non-crystalline InGaZnO<sub>4</sub> formed by cooling at 3 kelvin per picosecond, O atom (bonded to 1 In, 2 Ga and 1 Zn; 3.07 Å from the defect) at an O vacancy holding one H (charge +1; as H on metal; the missing O was bonded to 3 In and 1 Zn; nearest metals In at 2.1 Å, In at 2.1 Å, In at 2.5 Å, Zn at 2.7 Å and Ga at 3.1 Å) / LAK on r2SCAN geometries (remark: such values missed their lab check; a learned potential made the glass) / C_Q(¹⁷O): -2.40 MHz